DFT results

Calculations on the N_{i} defect in baddeleyite-type hafnia (spin-1/2 center with charge +2 and roughly C1 symmetry) with r2SCAN on HSE06 geometries yield a sum of Hf atomic spin populations of 0.02 electrons, a sum of N atomic spin populations of 0.66 electrons and a sum of O atomic spin populations of 0.32 electrons.